| compound | symmetry | theory | result |
|---|---|---|---|
| NaIn2 | I4/mmm | MACE-MPA-0 (machine-learned potential) | C44 10.90 GPa; Voigt-Reuss-Hill Poisson ratio ν_VRH 0.326; longitudinal sound velocity vl (polycrystalline) 2.598 km/s; polycrystalline transverse sound velocity 1.321 km/s; Debye temperature from elastic constants 147.0 K |
| Cu10ScSr | P6/mmm, No. 191 | SevenNet-0 (machine-learned potential) | C44 31.97 GPa |